Computed values

Crystal  Symmetry  Case  Method  Calculated band gap [eV]
Al3PAsSb(010) slab  Cm  8.2-Å-thick slab  HSE06@PBE  1.72
Zn3S2Se  Imm2  -  HSE06@PBE  2.84